DFT results

| crystal | space group | case | functional | remark | result |
|---|---|---|---|---|---|
| methyl-terminated amorphous SiO₂ with residual OH (2.8 Si-CH₃ and 1.4 OH per nm²), a model of SiOCH | - | reaction OctSH → C8H17S* + H* (by S-H scission, opening one of the surface's Si-O bonds; OctSH = 1-octanethiol), 2.90 nm² cell, gas at 10 Pa | transition-state theory on r2SCAN+rVV10 | this method missed its lab check on sticking probabilities; one patch of a glass that a learned potential made; the product can fall back, so it assumes a further step that takes 1 s; the slab may have a lower form | lg(r_net / s⁻¹) per site, competing pathways excluded, T = 150 °C -10.1; lg(r_net / s⁻¹) per site, competing pathways excluded, T = 250 °C -11.1; lg(r_net / s⁻¹) per site, competing pathways excluded, T = 350 °C -11.8; lg(r_net / s⁻¹) per site, competing pathways excluded, T = 450 °C -12.3 |
| the Σ3 (22-1)/(001)[1-10] asymmetric tilt grain boundary in bcc Ta | - | - | PBEsol + Landauer transport | the same calculation in r2SCAN missed its lab check | ASR (area-specific resistance) 0.532 fΩ m²; mean electron reflection probability for incidence from the (221̄) grain 47.8 %; mean electron reflection probability for incidence from the (001) grain 49.6 %; Landauer conductance per unit area 0.9157 ×10¹⁵ S/m² |
| gaseous Ga(NEt2)2 | - | name: bis(diethylamido)gallium | binary-encounter-Bethe (BEB) theory on Hartree-Fock orbitals with an ωB97M-V threshold | not checked against measurements | total electron impact ionisation cross-section at 8 eV 0.186 Å²; total electron impact ionisation cross-section at 10 eV 0.712 Å²; total electron impact ionisation cross-section at 12 eV 1.56 Å²; total electron impact ionisation cross-section at 15 eV 3.81 Å²; total electron impact ionisation cross-section at 20 eV 9.85 Å²; total electron impact ionisation cross-section at 30 eV 19.0 Å² |
| molybdenum (Mo) | Im3̄m | substitutional Mg on the Mo site at the 1/2⟨111⟩ edge dislocation, Burgers vector 1/2⟨111⟩, line along ⟨112⟩, glide plane (110), one defect per 7.7 Å of line | r2SCAN on PBEsol geometries | this method missed its lab check in other metals | defect–dislocation binding energy, positive for attraction 0.70 eV |
| gaseous CoClBr2 | - | name: dibromochlorocobalt | ωB97M-V without VV10//ωB97X-D3(BJ) | not checked against measurements | mean static electronic polarizability ⟨α⟩ 14.8 Å3 |
| indium-doped Hf₀.₅Zr₀.₅O₂ in the polar Pca2_1 phase, In on 12.5% of cation sites with compensating V_O on 3.12% of O sites | - | stress-free, one quasi-random Hf14Zr14In4O62 cell, uniform polarization reversal through the tetragonal structure | HSE06 on r2SCAN+rVV10 geometries | the tetragonal structure is distorted | theoretical band gap (at the transition state) 4.96 eV |
| O_i in a-In-Ga-Zn-O (In:Ga:Zn = 3:2:1) | - | at a site where it rests at charge 0 as a peroxide ion, with O bonded to In at 2.11 Å, In at 2.34 Å, In at 2.56 Å, and O bonded to In at 2.17 Å, In at 2.26 Å, In at 2.31 Å | HSE06 hybrid DFT | a learned potential made the glass; not checked against measurements, and a related check on crystals missed; a single hole may be bound too weakly; one site in one model; includes a lasting rearrangement of the glass | U_eff -0.69 eV |
| the gas-phase dissociative ionization e⁻ + SnF(NH2)2 → Sn(NH2)2⁺ + F + 2 e⁻ | - | - | B2GP-PLYP-D3(BJ)//ωB97X-D3(BJ) | not checked against measurements | 0 K thermochemical threshold energy 11.50 eV |
| HCOO/Ru(0001) adsorption system | - | - | optB88-vdW//rev-vdW-DF2 | the same calculation in rev-vdW-DF2 missed its lab check | formation energy relative to H₂O(g), CH₄(g) and H₂(g) 0.54 eV |
| second intermediate along the reaction coordinate for Ge–Si cleavage by OH⁻ in water (SiGe modeled as a Ge(GeH₃)(SiH₃)(OH)-SiH₃ cluster) | - | 3 further explicit waters, etchant at 1 mol/L, associative path; at this point: with the bond broken and a new group on the center | B3LYP-D4/C-PCM | - | Ge–Si_LG distance (LG: leaving group) 4.161 angstrom |
| sapphire (alumina) | - | Ge substitutional on Al, charge -1 | r2SCAN meta-GGA | - | distance of the germanium atom from its nominal lattice position 0.27 angstrom |
| Co | P63/mmc | Re on Co's site at the basal ⟨a⟩ edge dislocation, Burgers vector 1/3⟨11-20⟩, line along ⟨1-100⟩, glide plane (0001), one defect per 8.7 Å of line | RPBE | the same calculation in r2SCAN missed its lab check in other metals | defect–dislocation binding energy, positive for attraction 0.07 eV |
| rhodium (Rh) | Fm3̄m | migration of the O interstitial, at the highest saddle for diffusion in three dimensions, O next to 3 Rh | r2SCAN meta-GGA | - | q_Bader(O) -0.87 e; oxygen atomic volume V from Bader partitioning 7.3 Å3 |
| intact O₂ molecule in the interstitial space of amorphous In–Ga–Zn oxide (In/Ga/Zn = 3/1/2) | - | at a site beside a void where it rests at charge 0 as a triplet O2 molecule, with O bonded to no metal, and O bonded to no metal | DD-PBE0 | a learned potential made the glass; not checked against measurements, and a related check on crystals missed; one site in one model; includes a lasting rearrangement of the glass | (0/2-) transition level below the conduction band 1.08 eV; (0/1-) acceptor level below the conduction band 1.56 eV; (1-/2-) double acceptor level below the conduction band 0.60 eV |
| c-silicon | - | Bi–Al defect pair (Bi_{Si}–Al_{Si}), charge 0, atom: Al with 3 Si at 2.39 Å and 1 Bi at 2.66 Å, part of the defect | r2SCAN ΔSCF | such values missed their lab check, which had only other elements; one k-point can split like atoms by about 0.3 eV | Al 2p XPS chemical shift vs. Al on the Si site (q = -1) 0.69 eV; initial-state term of ΔEB(Al 2p) (reference: Al on the Si site, defect charge -1) 0.71 eV; core-hole screening contribution to the Al 2p binding-energy shift with respect to substitutional Al_Si with charge -1 -0.02 eV |
| amorphous multicomponent oxide with In, Ga and Zn cations in a mole ratio of 4:2:3 | - | In atom (bonded to 5 O and 1 H; to 6 O without the defect; 2.05 Å from the defect) at an O vacancy holding two H (charge +2; as one H on metal and a hydroxyl; the missing O was bonded to 3 In; nearest metals In at 2.0 Å, In at 2.2 Å, In at 2.2 Å, Ga at 3.0 Å and Zn at 3.1 Å) | LAK on r2SCAN geometries | such values missed their lab check, which had only other elements; a learned potential made the glass | quadrupole coupling constant C_Q of ¹¹⁵In -296 MHz |
| interstitial C near the interface of SiO2 on 4H-SiC(1-100) | - | 0.2 Å into the 4H-SiC from interface 1, bonded to 1 C + 1 O at charge +2, bonded to 1 C + 1 O + 1 Si at charge -4 | HSE06 hybrid DFT | one site in one model; its depth differs with its charge | net magnetic moment (spin only) in charge state +1 1 μB; C–O bond length, the shortest bond of the C atom, in charge state +1 1.173 angstrom; IAO atomic charge of C for the defect in charge state +1 0.26 e; largest atomic Hirshfeld spin population, on O, charge state +1 0.31 μB |
| RhAl | Pm-3m | N trapped at a vacancy of Rh, N next to 4 Al and 1 Rh | r2SCAN meta-GGA | - | d_min(N-Al) 1.95 angstrom; d_min(N-Rh) 2.09 angstrom; distance from N to the nearest ideal Rh lattice site (vacant) 1.20 angstrom |
| a-InGaZnO₄ (cooling rate 3 K/ps) | - | O atom (bonded to 2 Ga and 1 Zn; 3.14 Å from the defect) at an O vacancy holding one H (charge -1; as H on metal; the missing O was bonded to 1 In, 1 Ga and 1 Zn; nearest metals In at 1.7 Å, Ga at 1.8 Å, Zn at 2.1 Å, Zn at 2.8 Å and Ga at 3.1 Å) | r2SCAN meta-GGA | such values missed their lab check; a learned potential made the glass; metals trap two of the electrons, and in HSE06 such forms are almost never as stable as charge +1 | ¹⁷O quadrupolar coupling constant C_Q -4.60 MHz; quadrupolar asymmetry parameter ηQ 0.52 |
| gas-phase reaction IrCl3 + NH3 → IrCl2(NH2) + HCl | - | - | transition-state theory on PBE0-D3(BJ) | not checked against measurements; the products need a change of spin; the barrier from the reactants' complex may be much higher | log10(k′/s⁻¹), with k′ the pseudo-first-order rate constant at 100 Pa co-reactant and 200 °C 2.1; log10(k′/s⁻¹), with k′ the pseudo-first-order rate constant at 100 Pa co-reactant and 300 °C 2.3; log10(k′/s⁻¹), with k′ the pseudo-first-order rate constant at 100 Pa co-reactant and 400 °C 2.4 |
| the gas-phase dissociation CFCl2⁺ → CCl2⁺ + F | - | - | ωB97M-V//ωB97X-D3(BJ) | not checked against measurements | fragmentation energy at 0 K 5.22 eV |
| gas-phase DEA channel Zr(NH₂)₂ + e⁻ → Zr(NH₂) + NH₂⁻ | - | - | CCSD(T)//ωB97X-D3(BJ) | not checked against measurements; a ground state's spin is unsure | 0 K thermochemical threshold energy 3.47 eV |
| BN | F-43m | interstitial H next to interstitial H, in its lowest form at each charge | HSE06 hybrid DFT | not checked against measurements | defect relaxation volume for q = 0 7.5 Å3; formation energy sensitivity to equibiaxial tensile strain in the (001) plane for the defect with charge 0, ∂E_form/∂ε -294 meV/%; strain sensitivity of the defect formation energy under [110] uniaxial tensile stress, signed minimum over orientations (q = 0) -209 meV/%; strain sensitivity of the defect formation energy under [110] uniaxial tensile stress, signed maximum over orientations (q = 0) -87 meV/% |
| HfO₂(1̄11) (monoclinic, fluorinated, 18.3 F/nm²) | - | recoil ejection of O from the surface, kick 25° from the outward normal at a random open azimuth to the O atom, which has 3 O-Hf bonds to the surface and lies 1.84 Å below the highest atom, 1.31 nm² cell at 0 K | RPBE on r2SCAN geometries | not checked against measurements | energy to remove a neutral O atom to infinity without relaxation 9.03 eV |